Calculated properties

DFT-r2SCAN predicts that amorphous InGeO_x with In/Ge = 5/1 (atomic ratio) (remark: a learned potential made the glass; not checked against measurements) has a population of 2-fold O sites as a share of all O of 2 %, a population of 3-fold O sites as a share of all O of 58 %, a population of 4-fold O sites as a share of all O of 40 % and a population of 5-fold O sites as a share of all O of 0 %.

DFT-r2SCAN gives amorphous InGaZnO4 of low density (5.24 g/cm³) (remark: a learned potential made the glass) a population of 2-fold O sites as a share of all O of 0 %, a population of 3-fold O sites as a share of all O of 66 % and a population of 4-fold O sites as a share of all O of 33 %.